Relaxed structures from a DFT study of Ni on Mg's site in MgO (Fm-3m)

They can include metastable forms, forms that only their symmetry keeps from distorting, and reference structures, such as a clean host or a free molecule. Many lattices were held, and may come from another functional. Learned potentials proposed many of the starting structures, and made any amorphous part.

A supercell with the defect (79 Mg, 1 Ni and 80 O atoms, net moment 2 μB), relaxed in HSE06:
160
Lattice="4.2038 8.4076 -8.4076 8.4076 8.4076 4.2038 8.4076 -8.4076 4.2038" pbc="T T T"
Mg 4.204 6.311 -6.311
O 6.304 6.307 -6.308
Mg 6.3 8.408 -6.311
O 8.408 2.101 -4.204
Mg 10.515 2.097 -4.204
O 2.102 4.204 -4.204
Mg 4.203 4.205 -4.205
O 6.305 4.204 -4.204
Mg 8.408 4.203 -4.204
O 10.51 4.204 -4.204
O 4.204 6.306 -4.204
Mg 6.305 6.306 -4.205
O 8.407 6.306 -4.205
Mg 10.509 6.306 -4.204
O 6.304 8.408 -4.204
Mg 8.406 8.408 -4.206
O 10.509 8.408 -4.204
O 8.407 10.51 -4.205
Mg 10.509 10.509 -4.204
O 10.51 12.611 -4.204
Mg 6.306 0 -2.102
O 8.408 0 -2.103
Mg 10.515 0 -2.107
O 12.611 0 -2.094
O 2.1 2.1 -2.1
Mg 4.203 2.101 -2.101
O 6.306 2.102 -2.102
Mg 8.409 2.101 -2.103
O 10.511 2.1 -2.103
Mg 12.611 2.097 -2.107
O 14.711 2.1 -2.104
O 4.203 4.203 -2.101
Mg 6.306 4.204 -2.102
O 8.408 4.204 -2.102
Mg 10.51 4.203 -2.102
O 12.611 4.204 -2.103
Mg 14.713 4.203 -2.102
O 6.306 6.306 -2.102
Mg 8.408 6.305 -2.103
O 10.509 6.306 -2.102
Mg 12.611 6.306 -2.101
O 14.713 6.306 -2.101
Mg 6.306 8.408 -2.102
O 8.407 8.408 -2.104
Mg 10.509 8.408 -2.103
O 12.611 8.408 -2.102
Mg 14.713 8.408 -2.102
O 16.815 8.407 -2.101
Mg 8.408 10.51 -2.103
O 10.509 10.509 -2.102
Mg 12.611 10.509 -2.101
O 14.713 10.509 -2.101
Mg 10.51 12.612 -2.103
O 12.611 12.611 -2.103
Mg 14.712 12.612 -2.102
Mg 6.306 -2.103 0
O 8.408 -2.102 -0.001
Mg 10.51 -2.101 -0.001
Ni 0 0 0
O 2.109 0 0
Mg 4.211 0 0
O 6.307 0 0
Mg 8.409 0 -0.001
O 10.511 0 0
Mg 12.611 0 0.007
Mg 2.097 2.097 0
O 4.204 2.101 0
Mg 6.307 2.103 0
O 8.409 2.102 -0.001
Mg 10.51 2.101 -0.001
O 12.611 2.101 0
Mg 14.712 2.101 -0.001
Mg 4.203 4.203 0.001
O 6.306 4.204 0
Mg 8.408 4.205 0.001
O 10.509 4.204 0
Mg 12.611 4.203 -0.001
O 14.713 4.203 0
Mg 16.816 4.205 -0.001
Mg 6.307 6.306 0.001
O 8.408 6.306 0
Mg 10.509 6.306 0.001
O 12.611 6.306 0
Mg 14.712 6.305 0
O 16.815 6.306 0
Mg 18.922 6.311 0
Mg 8.408 8.408 -0.008
O 10.508 8.408 0
Mg 12.609 8.408 0.001
O 14.711 8.408 0
Mg 16.808 8.408 0
O 18.91 8.407 0
Mg 10.509 10.509 0.001
O 12.611 10.51 0.001
Mg 14.712 10.511 0
O 4.204 -4.204 2.102
Mg 6.306 -4.204 2.102
O 8.408 -4.204 2.103
Mg 10.509 -4.205 2.103
Mg 4.203 -2.101 2.101
O 6.306 -2.102 2.101
Mg 8.408 -2.101 2.101
O 10.51 -2.102 2.102
Mg 12.611 -2.103 2.103
O 4.203 0 2.1
Mg 6.306 0 2.102
O 8.408 0 2.102
Mg 10.51 0 2.103
O 12.612 0 2.104
Mg 4.203 2.101 2.101
O 6.306 2.102 2.101
Mg 8.408 2.101 2.101
O 10.51 2.102 2.102
Mg 12.611 2.103 2.103
O 14.713 2.102 2.102
O 4.204 4.204 2.102
Mg 6.306 4.205 2.102
O 8.408 4.204 2.103
Mg 10.509 4.205 2.102
O 12.611 4.204 2.102
Mg 14.713 4.204 2.102
O 16.816 4.204 2.101
O 6.307 6.307 2.104
Mg 8.408 6.311 2.107
O 10.508 6.307 2.103
Mg 12.61 6.306 2.103
O 14.713 6.306 2.102
Mg 16.816 6.306 2.101
O 18.919 6.307 2.1
O 8.407 8.408 2.095
Mg 10.504 8.408 2.107
O 12.611 8.408 2.103
O 8.407 -6.298 4.204
Mg 8.408 -4.196 4.204
O 10.509 -4.204 4.204
O 8.407 -2.1 4.204
Mg 10.51 -2.101 4.204
O 12.612 -2.102 4.205
Mg 8.408 0 4.204
O 10.51 0 4.204
Mg 12.613 0 4.206
O 14.715 0 4.204
O 8.408 2.1 4.204
Mg 10.51 2.101 4.204
O 12.612 2.102 4.205
Mg 14.714 2.102 4.205
O 16.815 2.101 4.204
Mg 8.408 4.196 4.204
O 10.509 4.204 4.204
Mg 12.611 4.205 4.204
O 14.714 4.203 4.204
Mg 16.816 4.203 4.205
O 8.408 6.298 4.204
Mg 10.504 6.311 4.204
O 12.611 6.307 4.204
Mg 12.612 -2.101 6.307
Mg 14.719 0 6.311
Mg 12.612 2.102 6.307
O 14.715 2.1 6.308
Mg 16.815 2.097 6.311
